1. hydroxylated α-cristobalite SiO2(101) (single silanols, 4.9 OH/nm²), O atom (in C5H7NiO2; bonded to C and Ni; one of 2 alike) of the adsorbed product of the step O-H* + Ni(acac)2 → O-Ni(acac)* + Hacac, θ = 0.61 nm⁻²: r²SCAN ΔSCF on r²SCAN+rVV10 geometries (remark: its lab check passed, but had no case like this; the product may have lower forms) O 1s core-level binding energy (CLBE, from the surface's pre-adsorption vacuum level, aligned to one measured peak) 537.55 eV, EB(O 1s) − EB(substrate O 1s) -0.43 eV, O 1s CLS in the initial-state approximation, relative to the substrate peak 0.22 eV, final-state contribution to the O 1s core-level shift relative to the substrate peak -0.65 eV
2. pristine bixbyite-type In2O3(111), O atom (in HO2; bonded to O, and to 2 In of the surface) of reacted H2O2 (split into HO2 (on In) and H (on O)), θ = 0.56 nm⁻²: r²SCAN ΔSCF on r²SCAN+rVV10 geometries (remark: other products may be lower; less sure, as electrons probably drifted into a level that the hole pulls down) O 1s core-level binding energy (CLBE, from the surface's pre-adsorption vacuum level, aligned to one measured peak) 537.28 eV, EB(O 1s) − EB(substrate O 1s) 2.34 eV, final-state contribution to the O 1s core-level shift relative to the substrate peak 0.88 eV
3. hydroxylated anatase TiO2(001) surface (4.7 terminal OH/nm²), O atom (in CH3O3S; bonded to S) of the adsorbed product of the step OH* + MeSO3H → O3SMe* + H2O, θ = 0.78 nm⁻²: PBEsol ΔSCF on r²SCAN+rVV10 geometries (remark: its lab check passed, but had no case like this; the real surface's full reconstruction is left out; the product may have lower forms) O 1s core-level binding energy (CLBE, from the surface's pre-adsorption vacuum level, aligned to one measured peak) 537.46 eV, EB(O 1s) − EB(substrate O 1s) 1.78 eV
4. amorphous HfO2 surface at a coverage of 6.7 OH per nm², surface O atom (bonded to Hf, and to Si of the adsorbate; accepting an H bond from O; level with the adsorbate-free surface's top heavy atom) beside reacted SiMe2Cl2 (split into C2H6ClSi (on O) and Cl (on Hf)), θ = 0.84 nm⁻²: HSE06 ΔSCF on r²SCAN+rVV10 geometries (remark: its lab check passed, but had no case like this; one small patch, and a learned potential made the glass; other products may be lower) O 1s core-level binding energy (CLBE, from the surface's pre-adsorption vacuum level, aligned to one measured peak) 535.53 eV, EB(O 1s) − EB(substrate O 1s) 1.18 eV
5. ZnO(10-10) (wurtzite), fluorinated, 11.9 F per square nanometre, surface O atom (bonded to 3 Zn, and to Ga of the adsorbate; 1.6 Å below the adsorbate-free surface's top heavy atom) beside reacted GaMe3 (split into C2H6Ga (on F and O) and CH3 (on Zn)), θ = 0.75 nm⁻²: HSE06 ΔSCF on r²SCAN+rVV10 geometries (remark: its lab check passed, but had no case like this; the surface is metastable, as it has a lower form; other products may be lower) O 1s core-level binding energy (CLBE, from the surface's pre-adsorption vacuum level, aligned to one measured peak) 537.54 eV, EB(O 1s) − EB(substrate O 1s) 0.30 eV
6. amorphous Al2O3 surface at a coverage of 7.2 OH per nm², surface O atom (bonded to H and 2 Al, and to Zr of the adsorbate; donating an H bond to O; 1.2 Å below the adsorbate-free surface's top heavy atom) beside intact adsorbed Zr(NMe2)4, θ = 0.45 nm⁻²: r²SCAN ΔSCF on r²SCAN+rVV10 geometries (remark: its lab check passed, but had no case like this; one small patch, and a learned potential made the glass; the surface is metastable, as it has a lower form; at best metastable, as a reacted form is lower) O 1s core-level binding energy (CLBE, from the surface's pre-adsorption vacuum level, aligned to one measured peak) 537.22 eV, EB(O 1s) − EB(substrate O 1s) 1.19 eV, O 1s CLS in the initial-state approximation, relative to the substrate peak 1.03 eV, final-state contribution to the O 1s core-level shift relative to the substrate peak 0.16 eV